Fe3CoB4 [Imm2], -0.5% uniaxial strain along [100]
functional: MACE-MPA-0 (machine-learned potential)
volume: 7.8 Å³/atom

C3 Cr2 Nb2 Si1 [P3m1], -1% equibiaxial strain in (0001)
functional: LDA
volume: 10.5 Å³/atom